DFT results

Crystal	Space group	System	Theory	D(E) averaged from about 0.4 eV below to about 0.4 eV above E_F [states/eV per atom]
Zr3Ni8Al	Cm	neutral V_Ni defect (site 1 of 4), 36-atom supercell	DFT-PBEsol	0.797